DFT results

With r²SCAN ΔSCF on HSE06 geometries, we obtain for a Si atom (bonded to 1 H at 1.48 Å and 4 O at 1.69 to 1.81 Å; bonded to the added H; 2.6 Å into the amorphous SiO2 from the interface) at interstitial H (charge -1; 3.8 Å into the amorphous SiO2 from the interface) in a stack of SiO2/Si(001) stack (structure 2) (remark: atoms' shifts narrowly missed their lab check; one small model of the interface; the frozen core made Si's shifts 12% too large in test molecules) a Si 2p BE shift vs. the same atom without the defect of -2.09 eV.

Calculations on Pt on Si's site next to interstitial O in diamond cubic Si (Fd-3m) (charge 0, atom: Si with 1 O at 1.62 Å, 1 Pt at 2.31 Å and 2 Si at 2.34 Å, 1.6 Å from the defect) with HSE06 ΔSCF on r²SCAN geometries (remark: such values missed their lab check; one k-point can split like atoms by about 0.3 eV; the frozen core may make Si's shifts 10 to 20% too large) yield a change in silicon 2p binding energy from its perfect-crystal value of 0.68 eV.